First-principles data

Within DFT-LDA, substitutional Zn on the Pt site (ZnPt) in tetragonal RuRh2Pt (I4/mmm) (12.5% Zn) is found to have a mean density of states in a window of roughly ±0.4 eV centred on E_F of 1.148 states/eV per atom.
cubic ordered Ta0.75Nb0.25B (Pm-3m) was studied in DFT (r2SCAN), where its mean density of states in a window of roughly ±0.4 eV centred on E_F equals 0.193 states/eV per atom and its mixing energy relative to TaB and NbB in the Fm-3m structure equals -0.579 meV atom⁻¹.
A neutral Ni-on-Al antisite (12-fold site) in TiNiAl2 (P3m1) (36-atom cell) was studied in DFT (r2SCAN), where its mean density of states in a window of roughly ±0.4 eV centred on E_F equals 0.627 states/eV per atom.
Within vdW-DF3-opt1, AuBiOS (Cmme) is found to have a mean density of states in a window of roughly ±0.4 eV centred on E_F of 0.048 states/eV per atom.
hexagonal Hf3Cu4SiGe (P-6) was studied in DFT (r2SCAN), where its mean density of states in a window of roughly ±0.4 eV centred on E_F equals 0.311 states/eV per atom and its mixing energy relative to Hf3Cu4Si2 and Hf3Cu4Ge2 in the P-62m structure equals -1.237 meV atom⁻¹.
orthorhombic LaPtSi2 (Cmcm) was studied in DFT (r2SCAN), where its mean density of states in a window of roughly ±0.4 eV centred on E_F equals 0.337 states/eV per atom, its Voigt–Reuss–Hill shear modulus equals 64.33 GPa, its Young's modulus (Voigt–Reuss–Hill average) equals 164.6 GPa, its Poisson's ratio from the Hill-averaged bulk and shear moduli equals 0.279, its longitudinal wave speed c_L in a polycrystal equals 5.053 km s⁻¹ and its transverse acoustic velocity v_T in polycrystalline form equals 2.797 km s⁻¹.
Within rVV10, substitutional Te on the S site (TeS) (site 2 of 2) in rhombohedral Y8C3NS4 (R-3m) (1 in 8) is found to have a mean density of states in a window of roughly ±0.4 eV centred on E_F of 0.160 states/eV per atom.
Within AM05, substitutional Hf on the Cr site (HfCr) in C15 NbCr2 (25% Hf) is found to have a mean density of states in a window of roughly ±0.4 eV centred on E_F of 0.809 states/eV per atom.
A neutral vacancy on the Hf sublattice (VHf) in cubic ScHfCo4 (F-43m) (24-atom cell) was studied in DFT (PBEsol), where its mean density of states in a window of roughly ±0.4 eV centred on E_F equals 1.280 states/eV per atom, its spin polarisation of the electronic states near the Fermi level equals -28.76 %, its net magnetic moment of the simulation cell (spin only) equals 8.812 μ_B and its largest on-site spin moment equals 0.756 μ_B.
Within DFT (r2SCAN), orthorhombic Ti3Ir2Si3 (Cmcm) is found to have a mean density of states in a window of roughly ±0.4 eV centred on E_F of 0.608 states/eV per atom.
A neutral Sr-on-Pt antisite in Sr2CoPtN (P4/mmm) (30-atom cell) was studied in MGGAC, where its mean density of states in a window of roughly ±0.4 eV centred on E_F equals 0.404 states/eV per atom.
A neutral vacancy on the S sublattice (VS) (4-fold site) in orthorhombic Sc2HfS4 (Cmmm) (28-atom cell) was studied in hybrid DFT (HSE06), where its mean density of states in a window of roughly ±0.4 eV centred on E_F equals 0.341 states/eV per atom.
hexagonal Ca6FeN5 (P63/mcm) was studied in mBEEF, where its mean density of states in a window of roughly ±0.4 eV centred on E_F equals 0.198 states/eV per atom, its spin polarisation of the electronic states near the Fermi level equals 99.71 % and its largest on-site spin moment equals 2.408 μ_B.
Nb2GaC MAX phase (P63/mmc) was studied in r2SCAN+D3(BJ), where its mean density of states in a window of roughly ±0.4 eV centred on E_F equals 0.380 states/eV per atom.
Within DFT (PBEsol), a neutral vanadium-on-Nb antisite defect in rhombohedral Nb2VN3 (R32) (24-atom cell) is found to have a mean density of states in a window of roughly ±0.4 eV centred on E_F of 0.208 states/eV per atom.
Within hybrid DFT (HSE06), substitutional Sc on the Ru site (ScRu) in CsCl-type TiRu (25% Sc) is found to have a mean density of states in a window of roughly ±0.4 eV centred on E_F of 0.725 states/eV per atom.
orthorhombic Mg2CdY3Au2Ag (Amm2) was studied in DFT (PBEsol), where its mean density of states in a window of roughly ±0.4 eV centred on E_F equals 0.720 states/eV per atom, its frequency of the highest optical mode at Γ in the computed cell equals 258.5 1/cm and its mixing energy relative to Mg3Y3Au2Ag and Cd3Y3Au2Ag in the P-62m structure equals -9.553 meV atom⁻¹.
Within hybrid DFT (HSE06), tetragonal La2Ni3ZnSi4 (P-4m2) is found to have a mean density of states in a window of roughly ±0.4 eV centred on E_F of 0.318 states/eV per atom.
monoclinic Ti3W5 (C2/m) was studied in hybrid DFT (HSE06), where its mean density of states in a window of roughly ±0.4 eV centred on E_F equals 0.707 states/eV per atom.
Substitutional W on the Ta site (WTa) in MAX-phase Ta2GaC (1 in 16) was studied in vdW-DF, where its mean density of states in a window of roughly ±0.4 eV centred on E_F equals 0.372 states/eV per atom.
Within rev-vdW-DF2, substitutional Al on the Sn site (AlSn) in cubic ZrRu2Sn (Fm-3m) (1 in 8) is found to have a mean density of states in a window of roughly ±0.4 eV centred on E_F of 0.345 states/eV per atom.
A neutral Ti self-interstitial (Ti_i) in tetragonal MgTi4O8 (I-4m2) (26-atom cell) was studied in DFT (PBEsol) (remark: doubtful: the average over energy may be far from the value at the Fermi level itself, and can even change the other way), where its mean density of states in a window of roughly ±0.4 eV centred on E_F equals 0.404 states/eV per atom.
Within BEEF-vdW, a neutral vacancy on the Pu sublattice (VPu) in orthorhombic PuI3 (Cmcm) (24-atom cell) (remark: doubtful) is found to have a mean density of states in a window of roughly ±0.4 eV centred on E_F of 1.395 states/eV per atom and a spin polarisation of the electronic states near the Fermi level of 84.03 %.
A neutral vacancy on the Sc sublattice (VSc) in rhombohedral YSc2N (R-3m) (36-atom cell) was studied in hybrid DFT (HSE06), where its mean density of states in a window of roughly ±0.4 eV centred on E_F equals 0.772 states/eV per atom.